Calculated properties

1. Pb5AgCl12 (space group #12): r2SCAN+rVV10 sizes of spin moments (with spin-orbit coupling, Ag) 0.38 μB
2. Ba2AmSbO6 (space group R-3): r²SCAN sizes of spin moments (with spin-orbit coupling, Am) 5.16 μB, net spin moment (with spin-orbit coupling) 5.82 μB per formula unit
3. Mg2ScUN4 (space group P2/m): r²SCAN sizes of spin moments (with spin-orbit coupling, U) 0.79 μB
4. VIrNiS4 (space group #74): r²SCAN sizes of spin moments (with spin-orbit coupling, Ni) 0.97 μB, sizes of spin moments (with spin-orbit coupling, V) 1.57 μB, net spin moment (with spin-orbit coupling) 0.36 μB per formula unit
5. FePbAg2F8 (space group #10): r2SCAN+U sizes of spin moments (with spin-orbit coupling, Ag) 0.31 μB, sizes of spin moments (with spin-orbit coupling, Fe) 4.07 μB, net spin moment (with spin-orbit coupling) 4.02 μB per formula unit
6. Zr6CrTe2 (space group P-62m): r²SCAN sizes of spin moments (with spin-orbit coupling, Cr) 2.62 μB
7. K2RhPu3O12 (space group P1): r2SCAN+U sizes of spin moments (with spin-orbit coupling, Rh) 0.15 μB, sizes of spin moments (with spin-orbit coupling, O) 0.10 μB, net spin moment (with spin-orbit coupling) 4.79 μB per formula unit
8. PuTh2Rb3Se6 (space group #12): r2SCAN+rVV10 sizes of spin moments (with spin-orbit coupling, Th) 0.17 μB, sizes of spin moments (with spin-orbit coupling, Pu) 5.05 μB